According to RPBE on rescaled rev-vdW-DF2 geometries, the Sc-terminated ScSi(010) surface with one Sc atom at 4.8 Å depth replaced by Hf (axes labelled so that c < a < b) (remark: the same calculation in rev-vdW-DF2 missed its lab check on pure metals; run without spin, though it may be magnetic) has a reaction energy ΔE for host + Hf(s) → Hf-substituted host + Sc(s) of 0.12 eV.
According to r²SCAN-D4/SMD//B3LYP-D4, the aqueous oxidation of the Si-H bond of SiH2(GeH3)-H (a cluster model of SiGe) by ClO⁻ (3 further explicit waters, etchant at 1 mol/L, multistep oxidation) (remark: this method missed its lab check) has a ΔG(separated reactants → reactant complex) at 25 °C of 30.1 kJ/mol, a Gibbs free energy of the first transition state (Si-O bond formation) relative to the separated reactants at 25 °C of 42.3 kJ/mol, a Gibbs free energy change for forming the intermediate adduct from the separated reactants at 25 °C of 37.5 kJ/mol, a G(TS2) − G(separated reactants), H–O forming, Si–H breaking, O–Cl breaking, 25 °C of 40.2 kJ/mol and a Gibbs free energy of the product complex relative to the separated reactants at 25 °C of -367.2 kJ/mol.
At the r²SCAN level, fcc Cu Σ5(210)[001] STGB (Ag on a host site at the boundary) (30-site bicrystal (narrowest width 3.6 Å, GBs 12 Å apart) with one Ag per 0.14 nm² of GB, stretched normal to the GB plane at 0 K with the lateral cell vectors frozen, strain defined with respect to the clean GB cell's length) shows an interatomic distance of the Cu-Cu pair the load elongates most, at the ideal strength point of 3.25 Å, a R<sub>void</sub>,max at the highest stress, to the nearest nuclear center of 2.3 Å and a max. lateral slip, neighbouring atoms, at peak stress of 0.1 Å.
According to r²SCAN ΔSCF, beryllium on the aluminum site paired with oxygen on the nitrogen site (Be<sub>Al</sub>–O<sub>N</sub>) in wurtzite aluminum nitride (charge 0, atom: O with 3 Al at 1.84 to 1.86 Å, part of the defect) (remark: such values missed their lab check) has an O 1s core-level shift with respect to O_N in the +1 charge state of -1.47 eV, an initial-state component of the O 1s XPS chemical shift, referenced to oxygen substituting for nitrogen in the +1 charge state of -1.60 eV and a final-state contribution to the O 1s core-level shift relative to O on the N site in charge state +1 of 0.13 eV.